First-principles data

CsAsS2 in #9 was studied in r2SCAN meta-GGA, where its density ρ equals 3.20 g/cm³, its energy above the convex hull of competing phases equals 19 meV/atom and its E_coh equals 3.15 eV per atom. Within DFT (PBE), Ni6MgCaC2 in #123 is found to have a formation energy of -0.1 eV per atom. Within r2SCAN meta-GGA, Ba2P7Br in #11 is found to have a B_0 of 31 GPa. Within r2SCAN meta-GGA, Be2LiNaAs2 in #194 is found to have a formation energy of -0.5 eV per atom. Within HSE06 hybrid DFT, zinc-blende CdSe in F-43m is found to have a calculated E_g^dir of 1.52 eV. Experimentally, it has a band gap of 1.7 eV (zincblende, 300 K). Within HSE06+D3, CdLiI3 in #156 is found to have a mean atomic volume of 32 Å³ per atom. SnBa4TeS4 in #129 was studied in r2SCAN meta-GGA, where its formation energy equals -2.0 eV per atom. beryllium difluoride in #122 was studied in DFT (PBE), where its formation energy equals -3.3 eV per atom. Measurements on BeF2 (phase not stated) find a formation enthalpy of -245.3 kcal/mol (298 K).